Simulation summary

a free-standing (011) film of 5 cation layers cut from polar orthorhombic (Pmn21) HfO2, indexed on a 3.4 × 5.1 × 3.8 Å cell, with 1 × (OH⁻ added on the positive face and H⁺ added on the negative face) per 43 Å² cell, faces named by its polarization as cut; r2SCAN+rVV10 (remark: not checked against measurements; the film left that phase as it relaxed, and what it became depends on the search); mean cation–anion bond length in cation layer 1 (numbered from the positively polarized face) 2.112 angstrom; mean cation–anion bond length in cation layer 2 (numbered from the positively polarized face) 2.136 angstrom; mean cation–anion bond length in cation layer 3 (numbered from the positively polarized face) 2.124 angstrom; mean cation–anion bond length in cation layer 4 (numbered from the positively polarized face) 2.121 angstrom; mean cation–anion bond length in cation layer 5 (numbered from the positively polarized face) 2.134 angstrom
GeO2 (amorphous), reaction Ge-O + H2O → Ge-OH + H-O of one molecule with one Ge-O bond, attack at the Ge of one GeO4 unit, 1.76 Å bond taken as typical, leaving O shared by 2 Ge with a bridging angle of 126°; r2SCAN+rVV10 (remark: barely checked against measurements; a learned potential made the glass; probably about 0.2 eV too low, to judge by coupled cluster on molecules; the highest of 2 saddles); ETS (vs. free gas + empty glass) 0.70 eV
clean (001) face of TiSi2 in the C54 structure, Br atom (bonded to Ti of the surface) of reacted HBr (split into Br (on Ti) and H (on Si and Ti)), adsorbate coverage of 0.64 per nm²; r2SCAN ΔSCF on r2SCAN+rVV10 geometries (remark: its lab check passed, but had no case like this; the thin slab distorts; the surface is metastable, as it has a lower form; other products may be lower); Br 3d5/2 core-electron binding energy (CEBE) from EF on a scale anchored to one measured line 68.50 eV
MnP-type NiSi(010) / hcp Ti(0001) junction, bottom layer named first, 1:4 surface-cell coincidence, residual strain ≤ 2.7%, close-packed rows at 13° to those of the preceding crystal; r2SCAN + Landauer transport (remark: this method missed its lab check on sharp joins of pure metals; an idealized interface; a lower structure may exist); area-specific resistance 6.04 fΩ m²; ⟨R⟩ for electrons incident from the bottom NiSi 77.8 %; average electron reflection coefficient, incident from the top Ti 81.0 %; areal Landauer conductance 0.1315 ×10¹⁵ S/m²
abstraction reaction Ni(dmap)2(g) + H(g) → Ni(CH3N(CH2)CH2CH(CH3)O)(dmap)(g) + H2(g), dmap: 1-dimethylamino-2-propoxide; ωB97X-D3(BJ) (remark: spin-contaminated); entropy change from separated reactants to the transition state on the doublet potential energy surface at 298 K and 1 bar -91.4 J/(mol K); ΔZPE‡ (doublet, relative to separated reactants) -6.2 kJ/mol
3C-silicon carbide, H_C defect, q = +1, H relaxed off-site to a vacancy–interstitial-like geometry, no electron–phonon scattering, defect density 1e20 cm⁻³; HSE06 (partly with r2SCAN force constants) + T-matrix and Boltzmann transport (remark: the same calculation in r2SCAN missed its lab check on dopants that give free carriers; the defect's scattering is probably a little low; may not be converged in the phonon mesh; from a small supercell, whose images affect the defect strongly); κ_lat at 300 K with boundary scattering (L = 20 nm) 28.9 W/(m·K); κ_lat at 300 K with boundary scattering (L = 100 nm) 57.9 W/(m·K); κ_lat at 300 K with boundary scattering (L = 1000 nm) 87.1 W/(m·K)
loss of the cyclo-CCHCHCHCH ligand from Mo(cyclo-CCHCHCHCH)(CO)2(NO)* to the Mo(110) surface, leaving Mo(CO)2(NO)*; harmonic transition-state theory on rev-vdW-DF2 (remark: this method missed its lab check on barriers; the barrier may be far too high, as the path may not begin at the reactant's lowest pose; DFT didn't follow the whole path); log10 of the backward rate constant in site⁻¹ s⁻¹ at 300 °C and unit coverages -9.5
W (tungsten) (space group Im-3m, cubic), free-standing 0.67 nm thick (110) film, 3 monolayers; RPBE on rescaled r2SCAN geometries (remark: not checked against measurements); energy ΔE above the bulk crystalline phase (T = 0 K) 0.957 eV atom⁻¹; energy relative to bulk, normalised to the nominal surface area (T = 0 K) 3.18 J/m2
hydroxylated rutile SnO2(110), with 4.7 terminal OH and 4.7 bridging OH per nm², surface O atom (bonded to Sn, and to Hf of the adsorbate; level with the adsorbate-free surface's top heavy atom) beside the adsorbed product of the step O-H* + HfCl4 → O-HfCl3* + HCl, adsorbate coverage of 0.78 per nm²; r2SCAN on r2SCAN+rVV10 geometries (remark: the product may have lower forms); ground-state Bader charge of O -1.21 e; Bader charge of O with the core hole (hole charge included) -0.74 e
Ti5Si3 (pentatitanium trisilicide) (space group P6_3/mcm, hexagonal), J ∥ [0001] on (10-10), single crystal, Fuchs-Sondheimer-type diffuse surfaces with p = 0; r2SCAN + a Boltzmann size-effect model (remark: not checked against measurements; its bulk resistivity comes from a calculation that missed its lab check); thin-film resistivity at 295 K and 5 nm thickness 37.1 μΩ-cm; thin-film resistivity at 295 K and 10 nm thickness 33.7 μΩ-cm; thin-film resistivity at 295 K and 20 nm thickness 32.0 μΩ-cm
W2N (space group I41/amd), randomly placed Cl atoms on N sites, 3.1 per 100 lattice sites, or 9% of the N sites, atoms at rest, averaged over directions; PBEsol + Kubo-Greenwood (remark: not checked against measurements; a cell changed shape, which a film might not allow); ρ_res 88.5 μΩ-cm; ratio of residual resistivity ρ0 to defect content 28 μΩ cm per % of sites
MoSi2 (molybdenum disilicide) (space group I4/mmm, tetragonal), dissolved Ni, Δμi ≤ 0 and vacancy E_f ≥ 0 as the only bounds on the rich limits, no limits from other compounds; PBEsol on r2SCAN geometries (remark: the same calculation in r2SCAN missed its lab check; may not be converged with the cell's size; this route is in doubt); activation energy for Mo-vacancy-mediated diffusion at equilibrium under Mo-rich conditions, referenced to the most stable site 11.05 eV; Q (V_Si mechanism, equilibrium, Mo-rich, from the most stable site) 2.53 eV; Q (V_Mo mechanism, equilibrium, Si-rich, from the most stable site) 7.87 eV; activation energy for Si-vacancy-mediated diffusion at equilibrium under Si-rich conditions, referenced to the most stable site 4.77 eV
V_O in amorphous Ga-Zn-O (Ga:Zn = 1:1 at. ratio), averaged over samples; DD-PBE0 (remark: a learned potential made the glass; not checked against measurements); effective long-range hopping barrier with the deepest site as energy zero, charge +2 1.90 eV
gaseous Zr(OH)4, name: tetrahydroxozirconium; ωB97X-D3(BJ); q_Hirshfeld(Zr) 0.88 e; charge on each hydroxyl ligand (Hirshfeld) -0.22 e
reaction Co(iPr-amd)2(g) + Si2H6(g) → CoSi2(s) + 2 CH3CCH(g) + 4 CH3CN(g) + C2H4(g) + 8 H2(g), iPr-amd: N,N'-diisopropylacetamidinate; optB88-vdW//rev-vdW-DF2 (remark: this method missed its lab check, putting depositions too far uphill); reaction energy from total electronic energies 8.56 eV; reaction free energy ΔG(T = 200 °C, pi = 1 bar for each gas) -2.17 eV; reaction free energy ΔG(T = 300 °C, pi = 1 bar for each gas) -4.03 eV; reaction free energy ΔG(T = 400 °C, pi = 1 bar for each gas) -5.90 eV
V_N near the Si3N4/GaN interface on the polar faces of GaN, 1.4 Å into amorphous Si3N4 from interface 2 (N face, (000-1), of GaN), site bonded to 3 Si; HSE06 hybrid DFT (remark: one site in one model; one charge is only metastable; this method missed its lab check; includes rebonding); trap energy ET − Ev in GaN band-edge reference, vertical transition 0 → +1 1.22 eV; reorganization energy in the final charge state, q = 0 → +1 2.09 eV; offset ΔQ of the potential energy minima in the configuration coordinate diagram, +1/0 8.2 amu^½ Å